- WF3 [C2/m], (001) biaxial strain, ε = +2.4%: r²SCAN computed lowest direct band-gap energy E_dir 0.698 eV